Compound & Symmetry & Theory & Remark & Energy per atom referenced to the P213 structure [meV/atom] \\
\hline
AlPt & P4/nmm, no. 129 & LDA & doubtful: it includes the strain energy of another functional's geometry & 107.5 \\